Computed values

crystal & symmetry & method & remark & ΔH$_{f}$ [eV per atom] \\
\hline
tetragonal intermetallic MgMo$_{4}$Ir$_{5}$ & #123 & HSE06 hybrid DFT & doubtful: it includes the strain energy of another functional's geometry & -0.34 \\